DFT results

tetragonal Ba3SrNiO5 [P4/nmm, No. 129] by HSE06, on the structure from r²SCAN+U, of the electrons alone, at long wavelengths -> refractive index (RI) 1.950, double refraction 0.003
orthorhombic Rb2MnZr3O2F12 [Imm2, No. 44] by PBEsol+U, of the electrons alone, at long wavelengths -> refractive index (RI) 1.676, double refraction 0.239
orthorhombic chromium vanadate [Pmn21, No. 31] by HSE06, on the structure from r²SCAN+U, of the electrons alone, at long wavelengths -> refractive index (RI) 2.640, double refraction 0.345
layered perovskite lanthanum dititanate [P21, No. 4] by r²SCANh, of the electrons alone, at long wavelengths -> refractive index (RI) 2.205, double refraction 0.094
Gd2O3 [C2/m] by HSE06, on the structure from r²SCAN, of the electrons alone, at long wavelengths -> refractive index (RI) 2.018, double refraction 0.053 [experiment: Gd2O3 (Ia-3): refractive index 1.96 (single crystal, median index)]
monoclinic Sc(C2H3O3N2)(OH)F [P21, No. 4] by HSE06, of the electrons alone, at long wavelengths -> refractive index (RI) 1.586, double refraction 0.210
monoclinic Ga2Al2SnO8 [C2/m, No. 12] by r²SCAN, of the electrons alone, at long wavelengths -> refractive index (RI) 1.828, double refraction 0.068
Mn2Sb2S5 [C2/m] by PBEsol+U, on the structure from r²SCAN+rVV10, of the electrons alone, at long wavelengths -> refractive index (RI) 3.973, double refraction 1.444
trigonal Ta2V4O9 [P-3c1, No. 165] by HSE06, on the structure from r²SCAN+U, of the electrons alone, at long wavelengths -> refractive index (RI) 2.592, double refraction 0.250
monoclinic LiGaTiSiO6 [Cm, No. 8] by PBEsol, of the electrons alone, at long wavelengths -> refractive index (RI) 2.152, double refraction 0.279
tetragonal Na2Gd3VW4O20 [I-4, No. 82] by HSE06, on the structure from r²SCAN, of the electrons alone, at long wavelengths -> refractive index (RI) 1.951, double refraction 0.009
Si17C18 [Cm] by r²SCAN, of the electrons alone, at long wavelengths -> refractive index (RI) 2.579, double refraction 0.033
monoclinic sodium niobate [Pc, No. 7] by PBEsol, of the electrons alone, at long wavelengths -> refractive index (RI) 2.339, double refraction 0.071
triclinic La4Ni2ZrTiO12 [P-1, No. 2] by HSE06, on the structure from r²SCAN+U, of the electrons alone, at long wavelengths -> refractive index (RI) 2.180, double refraction 0.054
trigonal CaScAsF2 [P3m1, No. 156] by HSEsol, of the electrons alone, at long wavelengths -> refractive index (RI) 2.338, double refraction 0.511
orthorhombic BiScS3 [Pnma, No. 62] by r²SCAN, of the electrons alone, at long wavelengths -> refractive index (RI) 3.122, double refraction 0.026